First-principles data

| Formula | Space group | Method | Result |
|---|---|---|---|
| C5H9NO3S | P212121 | r2SCAN+rVV10 | per-atom electron population of the occupied C(2p) states 2.5; normalized first moment of the occupied C 2p projected density of states about the VBM -5.24 eV; per-atom electron population of the occupied H(1s) states 0.6; normalized first moment of the occupied H 1s projected density of states about the VBM -5.51 eV; per-atom electron population of the occupied O(2p) states 4.7; normalized first moment of the occupied O 2p projected density of states about the VBM -3.71 eV |
| Au3Ge2 | Cmcm | r2SCAN | per-atom electron population of the occupied Au(5d) states 9.6; occupied Au 5d band center relative to the Fermi level -5.06 eV; per-atom electron population of the occupied Ge(4s) states 1.7; occupied Ge 4s band center relative to the Fermi level -8.46 eV; per-atom electron population of the occupied Ge(4p) states 2.8; occupied Ge 4p band center relative to the Fermi level -4.00 eV |
| Mg2HfSnN4 | P2/m | r2SCAN | per-atom electron population of the occupied N(2p) states 4.5; normalized first moment of the occupied N 2p projected density of states about the VBM -2.39 eV |
| AcCdPO | P4/nmm | r2SCAN | per-atom electron population of the occupied P(3p) states 4.3; normalized first moment of the occupied P 3p projected density of states about the VBM -2.10 eV; per-atom electron population of the occupied O(2p) states 4.6; normalized first moment of the occupied O 2p projected density of states about the VBM -3.13 eV |
| CaPaNb2O8 | I-4 | r2SCAN | per-atom electron population of the occupied Pa(6d) states 1.4; normalized first moment of the occupied Pa 6d projected density of states about the VBM -6.90 eV; per-atom electron population of the occupied Pa(5f) states 1.7; normalized first moment of the occupied Pa 5f projected density of states about the VBM -2.42 eV; per-atom electron population of the occupied Nb(4d) states 2.6; normalized first moment of the occupied Nb 4d projected density of states about the VBM -6.93 eV |
| MnSnOCl2 | Cmcm | r2SCAN+U+rVV10 | per-atom electron population of the occupied O(2p) states 5.1; normalized first moment of the occupied O 2p projected density of states about the VBM -2.98 eV; per-atom electron population of the occupied Cl(3p) states 5.5; normalized first moment of the occupied Cl 3p projected density of states about the VBM -3.57 eV |
| Sr3Au4Zn4 | Immm | r2SCAN | per-atom electron population of the occupied Au(5d) states 9.8; occupied Au 5d band center relative to the Fermi level -4.82 eV; per-atom electron population of the occupied Zn(3d) states 10; occupied Zn 3d band center relative to the Fermi level -7.53 eV |
| Y2Ni3AgSi4 | P-4m2 | r2SCAN | per-atom electron population of the occupied Y(4d) states 2.3; occupied Y 4d band center relative to the Fermi level -2.84 eV; per-atom electron population of the occupied Ni(3d) states 8.9; occupied Ni 3d band center relative to the Fermi level -2.39 eV; per-atom electron population of the occupied Ag(4d) states 9.7; occupied Ag 4d band center relative to the Fermi level -6.03 eV |
| Hg2NpBr4 | P-1 | r2SCAN+U | per-atom electron population of the occupied Hg(5d) states 10; normalized first moment of the occupied Hg 5d projected density of states about the VBM -5.85 eV; per-atom electron population of the occupied Np(6d) states 1.7; per-atom electron population of the occupied Np(5f) states 4.2; normalized first moment of the occupied Np 5f projected density of states about the VBM -0.49 eV; per-atom electron population of the occupied Br(4p) states 5.4 |
| Ag2ScNpO6 | P21/c | r2SCAN | per-atom electron population of the occupied Np(5f) states 3.5; normalized first moment of the occupied Np 5f projected density of states about the VBM -2.47 eV; per-atom electron population of the occupied O(2p) states 4.7; normalized first moment of the occupied O 2p projected density of states about the VBM -2.85 eV |
| β-zinc chloride | P21/c | r2SCAN+rVV10 | per-atom electron population of the occupied Zn(3d) states 10; normalized first moment of the occupied Zn 3d projected density of states about the VBM -4.98 eV; per-atom electron population of the occupied Cl(3p) states 5.6; normalized first moment of the occupied Cl 3p projected density of states about the VBM -1.62 eV |
| Sc8ZrN6 | R-3 | r2SCAN | per-atom electron population of the occupied Sc(3d) states 1.6; occupied Sc 3d band center relative to the Fermi level -2.73 eV; per-atom electron population of the occupied Zr(4d) states 2.5; occupied Zr 4d band center relative to the Fermi level -3.62 eV; per-atom electron population of the occupied N(2p) states 4.2; occupied N 2p band center relative to the Fermi level -4.43 eV |